the aqueous conversion of [Bi(NO3)2(H2O)4]⁺ (distorted dodecahedral, singlet, ligand bound by 4 O) to [Bi(NO3)2(H2O)6]⁺ (dodecahedral, singlet, ligand bound by 2 O), balanced by liquid water; ligand, in any protonation state: nitrate
functional: ωB97M-V/SMD//B3LYP-D4 with no outer waters
remark: not checked against measurements
standard Gibbs energy change (ΔG°, 25 °C): 10.1 kJ/mol

aqueous conversion of [Mo(C2H3O2)(OH)3(H2O)2] (distorted octahedral, triplet, ligand bound by 1 carboxyl O) to [MoO(C2H3O2)(OH)(H2O)3] (octahedral, singlet, ligand bound by 1 carboxyl O), balanced by liquid water; ligand, in any protonation state: acetate
functional: LC-ωPBE-D3(BJ)/SMD//B3LYP-D4 with no outer waters
remark: not checked against measurements
standard Gibbs energy change (ΔG°, 25 °C): 35.9 kJ/mol

aqueous conversion of [Bi(NO3)(OH)(H2O)5]⁺ (distorted pentagonal bipyramidal, singlet, ligand bound by 1 O) to [Bi(NO3)(OH)(H2O)3]⁺ (square pyramidal, singlet, ligand bound by 1 O), balanced by liquid water; ligand, in any protonation state: nitrate
functional: PBE0-D3(BJ)/SMD//B3LYP-D4 with no outer waters
remark: not checked against measurements
standard Gibbs energy change (ΔG°, 25 °C): -8.7 kJ/mol

the aqueous conversion of [V(C3H2O4)(H2O)4]⁺ (octahedral, triplet, ligand bound by 2 carboxyl O) to [V(C3H3O4)(OH)(H2O)4]⁺ (octahedral, triplet, ligand bound by 1 carboxyl O, protonated at carboxyl O), balanced by liquid water; ligand, in any protonation state: malonate
functional: LC-ωPBE-D3(BJ)/SMD//B3LYP-D4 with no outer waters
remark: not checked against measurements
standard Gibbs energy change (ΔG°, 25 °C): 19.9 kJ/mol

aqueous conversion of [Pb(C3H3O4)(H2O)3]⁺ (roughly square pyramidal, singlet, ligand bound by 2 carboxyl O, protonated at carboxyl O) to [Pb(C3H3O4)(H2O)5]⁺ (capped trigonal prismatic, singlet, ligand bound by 2 carboxyl O, protonated at carboxyl O), balanced by liquid water; ligand, in any protonation state: malonate
functional: PBE0-D3(BJ)/SMD//B3LYP-D4 with no outer waters
remark: not checked against measurements
standard Gibbs energy change (ΔG°, 25 °C): 9.1 kJ/mol

aqueous conversion of [Ta(C3H4O3)(OH)4]⁻ (distorted octahedral, singlet, ligand bound by 1 alcohol O and 1 carboxyl O) to [TaO(C3H4O3)(OH)2]⁻ (square pyramidal, singlet, ligand bound by 1 alcohol O and 1 carboxyl O), balanced by liquid water; ligand, in any protonation state: L-lactate
functional: PBE0-D3(BJ)/SMD//B3LYP-D4 with no outer waters
remark: not checked against measurements
standard Gibbs energy change (ΔG°, 25 °C): 6.2 kJ/mol

the aqueous conversion of [RuO2(C3H3O4)(OH)(H2O)] (trigonal bipyramidal, triplet, ligand bound by 1 carboxyl O, protonated at carboxyl O) to [RuO2(C3H4O4)(OH)2] (trigonal bipyramidal, singlet, ligand bound by 1 carboxyl O, protonated at carboxyl O ×2), balanced by liquid water; ligand, in any protonation state: malonate
functional: PBE0-D3(BJ)/SMD//B3LYP-D4 with no outer waters
remark: not checked against measurements
standard Gibbs energy change (ΔG°, 25 °C): 25.3 kJ/mol

aqueous conversion of [Ti(C6H4O2)2(OH)(H2O)]⁻ (distorted octahedral, singlet, ligand bound by 4 phenolic O) to [Ti(C6H4O2)2(OH)]⁻ (square pyramidal, singlet, ligand bound by 4 phenolic O), balanced by liquid water; ligand, in any protonation state: catecholate
functional: LC-ωPBE-D3(BJ)/SMD//B3LYP-D4 with no outer waters
remark: not checked against measurements
standard Gibbs energy change (ΔG°, 25 °C): -4.0 kJ/mol

the aqueous conversion of [In(H3SiO4)2(H2O)5]⁺ (pentagonal bipyramidal, singlet, ligand bound by 2 O, protonated at O ×6) to [In(H3SiO4)2(H2O)4]⁺ (octahedral, singlet, ligand bound by 2 O, protonated at O ×6), balanced by liquid water; ligand, in any protonation state: silicate
functional: ωB97M-V/SMD//B3LYP-D4 with no outer waters
remark: not checked against measurements
standard Gibbs energy change (ΔG°, 25 °C): -21.1 kJ/mol

aqueous conversion of [Ta(C5H8NO4)(OH)4(H2O)] (octahedral, singlet, ligand bound by 1 carboxyl O, protonated at amine N) to [Ta(C5H8NO4)(OH)4] (octahedral, singlet, ligand bound by 2 carboxyl O, protonated at amine N), balanced by liquid water; ligand, in any protonation state: L-glutamate
functional: ωB97M-V/SMD//B3LYP-D4 with 12 explicit outer waters and a learned potential's vibrations
remark: not checked against measurements; unsure by about 10 kJ/mol
standard Gibbs energy change (ΔG°, 25 °C): 10.0 kJ/mol

aqueous conversion of [Sn(NH2OH)(H2O)4]²⁺ (roughly square pyramidal, singlet, ligand bound by 1 O on N, protonated at amine N) to [Sn(NH2OH)(H2O)3]²⁺ (seesaw, singlet, ligand bound by 1 O on N, protonated at amine N), balanced by liquid water; ligand, in any protonation state: hydroxylamine
functional: r²SCAN-D4/SMD//B3LYP-D4 with no outer waters
remark: not checked against measurements
standard Gibbs energy change (ΔG°, 25 °C): 1.2 kJ/mol

aqueous conversion of [Cd(C2O4)(OH)(H2O)2]⁻ (distorted trigonal bipyramidal, singlet, ligand bound by 2 carboxyl O) to [Cd(C2O4)(OH)(H2O)3]⁻ (trigonal bipyramidal, singlet, ligand bound by 1 carboxyl O), balanced by liquid water; ligand, in any protonation state: oxalate
functional: ωB97M-V/SMD//B3LYP-D4 with no outer waters
remark: not checked against measurements
standard Gibbs energy change (ΔG°, 25 °C): 29.9 kJ/mol

the aqueous conversion of [Y(H3SiO4)(OH)(H2O)6]⁺ (square antiprismatic, singlet, ligand bound by 1 O, protonated at O ×3) to [Y(H3SiO4)(OH)(H2O)4]⁺ (octahedral, singlet, ligand bound by 1 O, protonated at O ×3), balanced by liquid water; ligand, in any protonation state: silicate
functional: ωB97M-V/SMD//B3LYP-D4 with no outer waters
remark: not checked against measurements
standard Gibbs energy change (ΔG°, 25 °C): 12.9 kJ/mol

aqueous conversion of [Mg(C2O4)(OH)(H2O)3]⁻ (octahedral, singlet, ligand bound by 2 carboxyl O) to [Mg(C2O4)(OH)(H2O)2]⁻ (trigonal bipyramidal, singlet, ligand bound by 2 carboxyl O), balanced by liquid water; ligand, in any protonation state: oxalate
functional: LC-ωPBE-D3(BJ)/SMD//B3LYP-D4 with no outer waters
remark: not checked against measurements
standard Gibbs energy change (ΔG°, 25 °C): -3.8 kJ/mol

aqueous conversion of [Sc(C2H4NO2)2(H2O)3]⁺ (capped octahedral, singlet, ligand bound by 2 amine N and 2 carboxyl O) to [Sc(C2H4NO2)2(H2O)4]⁺ (dodecahedral, singlet, ligand bound by 2 amine N and 2 carboxyl O), balanced by liquid water; ligand, in any protonation state: glycinate
functional: ωB97M-V/SMD//B3LYP-D4 with no outer waters
remark: not checked against measurements
standard Gibbs energy change (ΔG°, 25 °C): 7.3 kJ/mol

aqueous conversion of [Cd(C2H7NO)2(H2O)2]²⁺ (distorted octahedral, singlet, ligand bound by 2 alcohol OH and 2 amine N, protonated at coordinated alcohol O ×2) to [Cd(C2H7NO)2(H2O)]²⁺ (square pyramidal, singlet, ligand bound by 2 alcohol OH and 2 amine N, protonated at coordinated alcohol O ×2), balanced by liquid water; ligand, in any protonation state: ethanolamine
functional: LC-ωPBE-D3(BJ)/SMD//B3LYP-D4 with no outer waters
remark: not checked against measurements
standard Gibbs energy change (ΔG°, 25 °C): 2.5 kJ/mol